{"formula": "Ni₂Ga", "sg": "P6₃/mmc, #194", "xc": "r²SCAN", "calculated density [g/cm^3]": 9.05, "energy above the lowest-energy combination of other phases [meV per atom]": 32, "atomization energy per atom [eV/atom]": 4.35, "density of states at the Fermi level [per eV per atom]": 0.39}
{"formula": "Ti₃Fe₂Al₃", "sg": "P4/mmm, #123", "xc": "PBE", "calculated density [g/cm^3]": 4.87, "atomization energy per atom [eV/atom]": 4.90, "density of states at the Fermi level [per eV per atom]": 0.67}
{"formula": "B2 HfNi", "sg": "Pm-3m, #221", "xc": "PBE", "calculated density [g/cm^3]": 12.20, "energy above the lowest-energy combination of other phases [meV per atom]": 91, "atomization energy per atom [eV/atom]": 6.00, "density of states at the Fermi level [per eV per atom]": 0.87}
{"formula": "RbNaCdSe₂", "sg": "P3m1, #156", "xc": "r²SCAN", "calculated density [g/cm^3]": 4.19, "atomization energy per atom [eV/atom]": 2.71}
{"formula": "TlTbF6", "sg": "Amm2", "xc": "optB86b-vdW", "calculated density [g/cm^3]": 8.15, "energy above the lowest-energy combination of other phases [meV per atom]": 29}
{"formula": "trimanganese tetroxide", "sg": "Pbam, #55", "xc": "r²SCAN", "calculated density [g/cm^3]": 5.41, "energy above the lowest-energy combination of other phases [meV per atom]": 79, "atomization energy per atom [eV/atom]": 5.01, "experimental value": "Mn3O4 (I41/amd): cohesive energy = 3226.6 kJ/mol (298 K); Mn3O4 (hausmannite, I41/amd): density = 4.9 g/cm³"}
{"formula": "NaGdZnS₃", "sg": "Cmcm, #63", "xc": "PBE", "calculated density [g/cm^3]": 4.05, "atomization energy per atom [eV/atom]": 3.94}
{"formula": "BaCa2Lu2O6", "sg": "Cmcm", "xc": "r²SCAN", "calculated density [g/cm^3]": 6.84, "energy above the lowest-energy combination of other phases [meV per atom]": 30, "atomization energy per atom [eV/atom]": 6.32}
{"formula": "Cu₃Mg₅O₈", "sg": "Pccm, #49", "xc": "r²SCAN", "calculated density [g/cm^3]": 4.87, "energy above the lowest-energy combination of other phases [meV per atom]": 51, "atomization energy per atom [eV/atom]": 4.78}
{"formula": "orthorhombic ε-gallia", "xc": "r²SCAN", "calculated density [g/cm^3]": 6.13, "energy above the lowest-energy combination of other phases [meV per atom]": 16, "atomization energy per atom [eV/atom]": 4.91, "experimental value": "Ga2O3 (C2/m): cohesive energy = 4.94 eV per atom (heats of formation); Ga2O3 (α, R-3c): density = 6.48 g/cm³ (293 K)"}
{"formula": "Li₆SrNiO₆", "sg": "R-3m, #166", "xc": "PBE", "calculated density [g/cm^3]": 3.62, "atomization energy per atom [eV/atom]": 4.19}
{"formula": "CsHg₂Cl₃", "sg": "P4/mmm, #123", "xc": "r2SCAN+rVV10", "calculated density [g/cm^3]": 5.20, "energy above the lowest-energy combination of other phases [meV per atom]": 124, "atomization energy per atom [eV/atom]": 2.18}
{"formula": "hexagonal terbium(III) hydroxide", "sg": "P6₃/m, #176", "xc": "r²SCAN", "calculated density [g/cm^3]": 5.75, "energy above the lowest-energy combination of other phases [meV per atom]": -24, "experimental value": "density = 5.72 g/cm³"}
{"formula": "AlV2O4", "sg": "I41md", "xc": "r2SCAN+U", "calculated density [g/cm^3]": 4.54, "energy above the lowest-energy combination of other phases [meV per atom]": -52}
{"formula": "LiLuIrSb", "sg": "F-43m, #216", "xc": "PBE", "calculated density [g/cm^3]": 11.52, "energy above the lowest-energy combination of other phases [meV per atom]": 62, "atomization energy per atom [eV/atom]": 4.68, "density of states at the Fermi level [per eV per atom]": 0.01}
{"formula": "InTaO3", "sg": "R-3", "xc": "r2SCAN+U", "calculated density [g/cm^3]": 6.48, "energy above the lowest-energy combination of other phases [meV per atom]": 68}